Simulation summary

atomic Zn on Zn-precovered Ir(111) (15.5 Zn/nm²), 1.03 nm² cell; optB88-vdW//rev-vdW-DF2 (remark: the same calculation in rev-vdW-DF2 missed its lab check on clean surfaces); adsorption energy (negative values indicate binding): -0.40 eV; change in adsorption energy relative to the clean surface (positive = weaker binding): 1.27 eV
cobalt disilicide (space group Fm-3m), freestanding 0.92 nm (111) film, 9 atomic layers, both faces Si-terminated and cut 0.77 Å above the next Co layer, 300 K, current along [10-1], by projection on atomic spheres; r²SCAN; ballistic conductance projected onto layer 1 from the top (Si), normalised to the total: 5.1 %; ballistic conductance projected onto layer 2 from the top (Co), normalised to the total: 27.7 %; ballistic conductance projected onto layer 3 from the top (Si), normalised to the total: 3.3 %; ballistic conductance projected onto layer 4 from the top (Si), normalised to the total: 3.2 %; ballistic conductance projected onto layer 5 from the top (Co), normalised to the total: 21.3 %
the reaction Ta(N(CH3)2)2* → Ta(N(CH3)2)* + N(CH3)2* on N-terminated ε-TaN(10-11); RPBE//rev-vdW-DF2; reaction barrier measured from the adsorbed reactant: 1.01 eV
TiSi2 (space group Fddd), La migration by the vacancy mechanism, on Si's site, paired with a vacancy of Si, axes a < b < c; PBEsol on r²SCAN geometries (remark: not checked against measurements; may not be converged with the cell's size); solute–vacancy binding energy (positive = attractive): 1.93 eV